{"compound": "tetragonal YCo2Ge2(100) surface", "space_group": "No. 129", "system": "8.0 Å thick film", "method": "DFT-PBEsol", "surface energy [J/m2]": 1.64}
{"compound": "orthorhombic RuIr(001) surface", "space_group": "No. 51", "system": "4.7 Å thick film", "method": "DFT-r2SCAN", "surface energy [J/m2]": 2.76}
{"compound": "AgBi2F8", "space_group": "C2/m", "system": "(110) surface, 3.5 Å film", "method": "DFT-r2SCAN", "surface energy [J/m2]": 0.28}
{"compound": "Mn2VS4", "space_group": "C2/m", "system": "(001) surface, 15.6 Å film", "method": "DFT-PBEsol", "surface energy [J/m2]": 1.50}
{"compound": "hexagonal PtAu(10-10) surface", "space_group": "No. 194", "system": "9.7 Å thick film", "method": "PET-OMAD-S (machine-learned potential)", "surface energy [J/m2]": 1.15}
{"compound": "hexagonal Y2PTe(11-20) surface", "space_group": "No. 194", "system": "4.1 Å thick film", "method": "DFT (LDA)", "remark": "doubtful: it includes the strain energy of another functional's geometry", "surface energy [J/m2]": 1.09}
{"compound": "orthorhombic RuPdGeSi(010) surface", "space_group": "No. 31", "system": "11.3 Å thick film", "method": "DFT-PBEsol", "surface energy [J/m2]": 2.20}
{"compound": "Tl5Br4I", "space_group": "C2/m", "system": "(110) surface, 8.9 Å film", "method": "PET-OMat-S (machine-learned potential)", "surface energy [J/m2]": 0.12}
{"compound": "orthorhombic RuIrCo4(010) surface", "space_group": "No. 38", "system": "6.5 Å thick film", "method": "DFT-PBEsol", "surface energy [J/m2]": 3.13}
{"compound": "monoclinic CuSn2GaO4(100) surface", "space_group": "No. 12", "system": "11.3 Å thick film", "method": "DFT (LDA)", "remark": "doubtful: it includes the strain energy of another functional's geometry", "surface energy [J/m2]": 0.59}
{"compound": "tetragonal BaNiRuGe2(100) surface", "space_group": "No. 119", "system": "6.1 Å thick film", "method": "r²SCAN+rVV10", "surface energy [J/m2]": 1.44}
{"compound": "orthorhombic YTaN2O(010) surface", "space_group": "No. 26", "system": "18.4 Å thick film", "method": "DFT-PBEsol", "surface energy [J/m2]": 0.90}